First-principles data

formula & symmetry & case & method & remark & result \\
\hline
Rh4CoNi5 & C2/m & - & PET-OMat-S (machine-learned potential) & - & bulk modulus 186 GPa \\
SnPt$_3$SSe$_7$ & P3m1 & neutral platinum-site vacancy ($\mathrm{V_{Pt}}$) (site 1 of 3), vs. pure elements, 36 atoms/cell & r2SCAN+D3(BJ) & - & defect formation energy 3.56 eV \\
Zn$_4$In$_2$AsPN$_8$ & Pm & - & DFT (PBEsol) & - & bulk modulus 167 GPa \\
ThSi2-type YSi2 & I41/amd & As substituting for Si, 1 in 20 & MS0 & - & density of states within about 0.4 eV of the Fermi level 0.413 states/eV per atom \\
Y$_5$Pd$_4$Ga & P4/mmm & - & r2SCAN meta-GGA & - & lattice constant a 3.514 Å; lattice constant c 17.57 Å \\
ordered Cs$_{0.75}$Rb$_{0.25}$BaAs$_{0.5}$Sb$_{0.5}$ & I4mm & - & DFT (PBEsol) & - & volume 46.6 Å³/atom \\
FrAuCl$_3$ & I4/mmm & sulfur at the chlorine position ($\mathrm{S_{Cl}}$) (site 1 of 2), site fraction 1/24 & r2SCAN meta-GGA & - & lattice constant a 7.601 Å; lattice constant c 11.03 Å; mean distance from the doped site to its nearest neighbour 2.199 Å; change in volume per atom 0.500 % \\
kyanite (Al2SiO5) & P-1 & Ir substituting for Al (site 1 of 4), 1 in 8 & BLYP & doubtful: it includes the strain energy of another functional's geometry & substitution energy 7.38 eV \\
Hf$_3$Zr$_2$C$_2$N$_3$ & C2/m & titanium at the hafnium position ($\mathrm{Ti_{Hf}}$) (next to 3 C and 3 N), site fraction 1/9 & DFT (PBEsol) & - & density of states within about 0.4 eV of the Fermi level 0.234 states/eV per atom \\
CaNiPN & P4/nmm & - & DFT (PBEsol) & - & energy of formation -1.07 eV/atom \\
(001)-oriented TlMnCl$_3$ surface & Pnma & 7.2 Å slab & DFT (PBEsol) & - & electron affinity 3.68 eV \\
Al$_6$Cu$_2$CoIr & P3m1, trigonal & - & HSE06 hybrid DFT & - & elastic constant C33 305.6 GPa; elastic constant C44 79.40 GPa; Poisson's ratio (Hill average) 0.241 \\
Ti$_2$MoGe$_2$Si$_4$ & - & film, in (001) orientation,, around 13 Å in thickness, indices relative to the ordered structure's axes, outermost Si exchanged for Pt & HSEsol & - & calculated band gap 0.00 eV \\
SrIn$_2$P$_2$ & R$\bar{3}$m & cadmium at the indium position ($\mathrm{Cd_{In}}$), site fraction 1/14 & DFT (PBEsol) & doubtful & substitution energy 0.35 eV \\
NbW$_3$S$_3$Se$_5$ & Pm & neutral selenium-site vacancy ($\mathrm{V_{Se}}$) (site 1 of 5), 24-atom host supercell & HSE06 hybrid DFT & doubtful: the average over energy may be far from the value at the Fermi level itself, and can even change the other way & density of states within about 0.4 eV of the Fermi level 0.094 states/eV per atom \\
Rb$_4$PbBr$_6$ & R$\bar{3}$c & neutral bromine-site vacancy ($\mathrm{V_{Br}}$), vs. pure elements, 44 atoms/cell & DFT-LDA & doubtful: it includes the strain energy of another functional's geometry & defect formation energy 3.70 eV \\
ordered Sn$_{0.5}$Ge$_{2.5}$C & Cm & silicon at the carbon position ($\mathrm{Si_{C}}$) (next to 2 Ge and 2 Sn), site fraction 1/8 & HSE06 hybrid DFT & - & density of states within about 0.4 eV of the Fermi level 0.020 states/eV per atom \\
(001)-oriented Ba$_4$AgGe surface & C2/c & 9.2 Å slab & r2SCAN meta-GGA & - & work function 2.24 eV \\
TaH2 & - & (111) film, about 10 Å thick, with Cl for the outermost H & HSE12 & - & calculated band gap 0.00 eV \\
RuBiO4 & Cmcm & - & r2SCAN meta-GGA & - & energy of formation -1.19 eV/atom \\
HfPdSi & P$\bar{6}$2m & - & DFT (PBEsol) & - & lowest optical phonon at the zone centre (negative if imaginary) 95.73 cm⁻¹ \\
Hf$_4$RhAu & P4/mmm & neutral hafnium-on-rhodium antisite ($\mathrm{Hf_{Rh}}$), 24-atom host supercell & r2SCAN meta-GGA & - & mean outward shift of the defect site's first shell of neighbours 0.067 Å; largest shift of a host atom 0.067 Å \\
(010)-oriented ordered Ga$_{0.4}$Al$_{0.6}$As surface & Cm & 8.0 Å slab & HSE06 hybrid DFT & - & calculated band gap 1.74 eV \\
Si8C7Ge & Pmm2 & N substituting for C (site 2 of 5), 1 in 14 & r2SCAN+D3(BJ)-ATM & - & substitution energy -0.04 eV \\